compound	system	theory	remark	result
hydroxylated α-Al<sub>2</sub>O<sub>3</sub>(0001), with 15.3 bridging OH per nm²	reaction O-H* + BEt3 → O-BEt2* + C2H6 (first ligand exchange), calculated in a cell of 1.37 square nanometers	r²SCAN+rVV10	-	highest occupied level of the slab (before the step, relative to vacuum) -5.57 eV; lowest unoccupied level of the slab (before the step, relative to vacuum) -0.60 eV
amorphous Si<sub>3</sub>N<sub>4</sub> with surface concentrations [F] = 4.3 nm⁻² and [NH] = 4.3 nm⁻²	etch step (*N)2(*NH)SiF + HF(g) + NH3(g) → (*N)2SiF2···*NH2 + NH3(g) (HF adding across the Si-N back bond (to *NH), with NH3 as the proton's relay), reacting Si (pre-reaction bonds Si–F 1.59, Si–N 1.69/1.80/1.84 Å), 1.16 nm² slab cell	r²SCAN+rVV10	one patch of a glass that a learned potential made; one site of one small amorphous model; the surface is metastable, as it has a lower form	highest occupied level of the slab (before the step, relative to vacuum) -6.24 eV; lowest unoccupied level of the slab (before the step, relative to vacuum) -2.20 eV
clean GaAs(110) surface	etch step *GaF + HF(g) → *GaF-F + H (on 1 As) (HF splitting its H-F bond; once the site has reacted with 1 HF), computational cell spanning 1.35 nm² in the surface plane	r²SCAN+rVV10	its k-points omit Γ, so the gap may be too wide	highest occupied level of the slab (before the step, relative to vacuum) -5.75 eV; lowest unoccupied level of the slab (before the step, relative to vacuum) -4.03 eV
amorphous Si<sub>2</sub>N<sub>2</sub>O surface bearing 1.7 NH<sub>2</sub> groups, 3.4 OH groups and 3.4 NH groups per square nanometer	etch step (*N)(*O)2Si(NH2) + HF(g) + H2O(g) → (*N)(*O)SiF(NH2) + *OH + H2O(g) (HF breaking the Si-O back bond, with H2O as the proton's relay), Si center, neighbors before reaction O (1.63 Å), O (1.64 Å), N (1.71 Å) and N (1.72 Å), scission of the 1.63 Å bond, 1.18 nm² cell	r²SCAN+rVV10	its edge-sharing tetrahedra may be unusually reactive; one patch of a glass that a learned potential made; one site of one small amorphous model; the surface is metastable, as it has a lower form	highest occupied level of the slab (after the step, with any gaseous product gone, relative to vacuum) -5.57 eV; lowest unoccupied level of the slab (after the step, with any gaseous product gone, relative to vacuum) -1.18 eV; change in the cell's outward dipole (after the step, with any gaseous product gone, from the surface before the step) 0.01 e Å
α-cristobalite SiO<sub>2</sub>(101) with a single-silanol density of 4.9 nm⁻²	reaction Y-O-H* + Ti(OMe)4 → Y-O-Ti(OMe)3* + MeOH (next cycle's ligand exchange; following O-H* + YCp3 → O-Y(C5H5)2* + CpH and then O-Y(C5H5)2* + H2O → O-Y(C5H5)(OH)* + CpH and then O-Y(C5H5)(OH)* + H2O → O-Y(OH)2* + CpH; the grafted Y is bonded to three O and one OH of the surface), calculated in a cell of 1.63 square nanometers	r²SCAN+rVV10	a surface group had already gained or lost an atom, unlike in the equation; the reference surface relaxed to a lower form; the starting fragment isn't quite the equation's	highest occupied level of the slab (after the step, with any gaseous product gone, relative to vacuum) -6.74 eV; lowest unoccupied level of the slab (after the step, with any gaseous product gone, relative to vacuum) -1.78 eV; change in the cell's outward dipole (after the step, with any gaseous product gone, from the surface before the step) -0.19 e Å
Ge(111), with one H on each top Ge atom	etch step (*Ge)SiHCl2 + H2O(g) → *GeH + SiHCl2(OH)(g) (H2O breaking the last Si-Ge back bond), 1.25 nm² cell	r²SCAN+rVV10	its k-points omit Γ, so the gap may be too wide	highest occupied level of the slab (before the step, relative to vacuum) -4.91 eV; lowest unoccupied level of the slab (before the step, relative to vacuum) -3.42 eV; highest occupied level of the slab (after the step, with any gaseous product gone, relative to vacuum) -4.69 eV
Si(100)-(2×1), with one H on each dimer atom	reaction Si-H* + BMe3 → Si-BMe2* + CH4 (ligand exchange on a hydrogen-ended surface), 1.18 nm² cell	r²SCAN+rVV10	its k-points omit Γ, so the gap may be too wide	highest occupied level of the slab (before the step, relative to vacuum) -5.25 eV; lowest unoccupied level of the slab (before the step, relative to vacuum) -3.56 eV; highest occupied level of the slab (after the step, with any gaseous product gone, relative to vacuum) -4.99 eV
4H-SiC(0001), with one H on each top Si atom	etch step (*C)3Si• + COF2(g) → (*C)3SiF + COF(g) (the dangling bond taking F from COF2), 0.98 nm² cell	r²SCAN+rVV10	on the hexagonally stacked one of this polytype's two terraces	highest occupied level of the slab (after the step, with any gaseous product gone, relative to vacuum) -6.31 eV; lowest unoccupied level of the slab (after the step, with any gaseous product gone, relative to vacuum) -3.49 eV; change in the cell's outward dipole (after the step, with any gaseous product gone, from the surface before the step) -0.10 e Å
chlorine-passivated Si<sub>0.5</sub>Ge<sub>0.5</sub>(100)-2×1 surface with a single Cl bonded to every dimer atom	etch step (*Ge)(*Si)GeCl2 + HCl(g) → (*Ge)GeCl3 + *SiH (HCl breaking the Ge-Si back bond; once the site has reacted with 1 Cl2), at the Ge whose 2.44 Å bond ruptures, initially bound to Cl at 2.18 and 2.27 Å, Si at 2.44 Å and Ge at 2.52 Å, lateral cell area 1.22 nm²	r²SCAN+rVV10	includes the strain of a crowded layer; its k-points omit Γ, so the gap may be too wide; one random arrangement of the alloy	highest occupied level of the slab (before the step, relative to vacuum) -6.28 eV; lowest unoccupied level of the slab (before the step, relative to vacuum) -4.85 eV; highest occupied level of the slab (after the step, with any gaseous product gone, relative to vacuum) -6.39 eV; lowest unoccupied level of the slab (after the step, with any gaseous product gone, relative to vacuum) -4.95 eV
hydroxylated monoclinic ZrO<sub>2</sub>(-111), with 2.3 terminal OH, 2.3 bridging OH and 2.3 H<sub>2</sub>O per nm²	reaction O-H* + MoO2Cl2 → O-MoO2Cl* + HCl (first ligand exchange), calculated in a cell of 1.33 square nanometers	r²SCAN+rVV10	-	highest occupied level of the slab (before the step, relative to vacuum) -6.65 eV; lowest unoccupied level of the slab (before the step, relative to vacuum) -2.17 eV
clean AlN(10-10) slab	reaction SiH2Cl2(g) → SiH2Cl* + Cl* (dissociative adsorption; SiH2Cl goes to the N atom and Cl to the Al atom) at two bonded surface atoms (bare Al and bare N), calculated in a cell of 1.23 square nanometers	r²SCAN+rVV10	its k-points omit Γ, so the gap may be too wide	highest occupied level of the slab (before the step, relative to vacuum) -5.84 eV; lowest unoccupied level of the slab (before the step, relative to vacuum) -2.42 eV